InGaZnO₄ in the amorphous phase, Zn atom (bonded to 5 O; 2.76 Å from the defect) at interstitial H (charge -1; as a hydroxyl; nearest metals Zn at 2.6 Å, Ga at 2.7 Å, In at 2.7 Å, Zn at 2.8 Å and Ga at 2.8 Å); LAK on r²SCAN geometries (remark: such values missed their lab check; a learned potential made the glass; metals trap two of the electrons, and in HSE06 such forms are almost never as stable as charge +1; the sign means little, as η is near 1); ⁶⁷Zn C_Q: -14.8 MHz
germanium (Ge) (Fd-3m, No. 227), ordered alloy with B substituting for 1 of 16 Ge atoms, cell formula Ge₁₅B, SG F-43m, charge 0, tensile axis [111], other σij = 0; RPBE; true stress at 13.8% elongation: 10.8 GPa; true stress at 14.5% elongation: 11.0 GPa; true stress at 15% elongation: 11.0 GPa; true stress at 15.3% elongation: 10.8 GPa; true stress at 15.6% elongation: 10.6 GPa; true stress at 16.2% elongation: 10.8 GPa